Calculated properties

We ran hybrid DFT (HSE06) on rhombohedral PbBiSbTe₄ (space group No. 166) and found that its computed minimum direct band gap is 0.94 eV. When monoclinic PN₂H (space group No. 5) is calculated with hybrid DFT (HSE06), the computed band-gap energy is 5.39 eV. When monoclinic MoP₂O₇ (space group No. 5) is calculated with a learned potential, which relaxed it where DFT didn't, the volume of the structure optimised with an ML potential alone is 11.81 Å3/atom, the MLFF formation energy at the MLFF-optimized geometry is -2.271 eV/atom and the MLIP E_hull (MLIP-relaxed structure) is 14 meV/atom. When rhombohedral Cs₂RbAg₃P₂ (space group No. 166) is calculated with DFT (r2SCAN), the mass per unit volume is 4.89 g cm⁻³, the formation energy ΔEcp relative to the most competing phases is 30 meV/atom and the atomization energy per atom is 2.57 eV/atom.